First-principles data

compound  theory  remark  result
rhombohedral Bi2Se3 (0001) covered by cubic AlAs (111)A  r2SCAN+rVV10 with HSE06 band edges  -  valence offset (film less substrate) -0.727 eV; conduction offset (film less substrate) 1.03 eV
Cmcm ScGe(111) on F-43m HoNiSb(110)  r2SCAN+rVV10 with HSE06 band edges  this method failed a lab check: a barrier's change between two metals on one substrate; 4f levels left out  electron barrier 0.184 eV; hole barrier 0.230 eV